Simulation summary

Compound  Space group  System  Theory  Remark  Result
Ta2Zr4SiC4  C2/m, monoclinic  -  HSE03+SOC  -  density of electronic states g(E) within roughly 0.4 eV on either side of the Fermi level 0.286 states/eV per atom
AlAg3S4  Amm2, orthorhombic  -  PET-OMat-S (machine-learned potential)  -  mean atomic volume 22.5 Å³/atom
NaZrPO5  C2/c  -  DFT-PBEsol  -  mean atomic volume 12.8 Å³/atom
Ni2ZrSi2  I4/mmm, tetragonal  (100) in-plane biaxial strain of -2%  rMS-RPBEl  -  density of electronic states g(E) within roughly 0.2 eV on either side of the Fermi level 0.519 states/eV per atom
AgHfSi2  P4/nmm, tetragonal  -  MS0  -  mean atomic volume 16.4 Å³/atom
NiOsSc2  P4/mmm, tetragonal  -  PBEsol+DMFT  -  largest persistent d-electron local moment in the paramagnet 0.040 μ_B; largest instantaneous d-shell magnetic moment 0.994 μ_B; quasiparticle mass renormalization 1.076
MnPtAu2  P4/mmm  -  PBEsol+SOC  not the ground state  net magnetization 1.19 μ_B/atom
NbZr3CN3  Amm2, orthorhombic  -  PET-OMat-S (machine-learned potential)  without LO-TO splitting  highest optical phonon frequency at Γ 610 cm^-1
C16H10ZnN4O2  P-1, triclinic  under 4 GPa pressure  N12  -  calculated minimum direct band gap 2.350 eV
C10H12N2O8Te2  P-1, triclinic  -  MS2  doubtful: it includes the strain energy of another functional's geometry  formation energy -0.29 eV/atom
LaSH  P-6m2  at 12 GPa  MACE-MPA-0 (machine-learned potential)  -  mean atomic volume 16.1 Å³/atom
RuGe2  Cmce, orthorhombic  -  PET-OMat-S (machine-learned potential)  -  G_H 45.87 GPa; E_Hill 123.4 GPa; Voigt-Reuss-Hill Poisson ratio ν_VRH 0.345; longitudinal sound velocity v_l (polycrystalline) 4.867 km s⁻¹; isotropic aggregate V_S 2.366 km s⁻¹; elastic Debye temperature θ_D 310.0 K